First-principles data

HSE06 on r2SCAN geometries gives AlN (P63mc) with Pb on 2.78% of the Al sites (1.3×10²¹ cm⁻³) (periodic array of neutral dopants, at the undoped r2SCAN lattice, no spin-orbit coupling) (remark: not checked against measurements) a calculated mean energy of the majority-spin in-gap impurity band above the valence band maximum of 2.92 eV, a calculated lower edge of the spin-up (majority) impurity band in the bandgap relative to EV of 2.74 eV, a calculated highest energy of the dopant-induced gap band in the majority spin channel with respect to the VBM of 2.99 eV, a filling fraction of the dopant-induced majority-spin band in the gap of 100 %, a weight of the majority-spin in-gap impurity states on the Pb site of 36 % and a proportion of the impurity-induced majority-spin gap states on the lead atom's nearest neighbours of 52 %.
r²SCAN gives 4H-SiC:Mn (P63mc, 1.56% of Si sites, [Mn] = 7.6×10²⁰ cm⁻³) (periodic array of neutral dopants, site beside 4 C (quasi-cubic), at the undoped r2SCAN lattice, site symmetry 3m, no spin-orbit coupling) (remark: not checked against measurements; another form is close in energy, and other methods may prefer it) a calculated mean energy of the majority-spin in-gap impurity band above the valence band maximum of 1.35 eV, a calculated lower edge of the spin-up (majority) impurity band in the bandgap relative to EV of 1.08 eV, a calculated highest energy of the dopant-induced gap band in the majority spin channel with respect to the VBM of 1.61 eV, a filling fraction of the dopant-induced majority-spin band in the gap of 33 %, a weight of the majority-spin in-gap impurity states on the Mn site of 49 % and a proportion of the impurity-induced majority-spin gap states on the manganese atom's nearest neighbours of 25 %.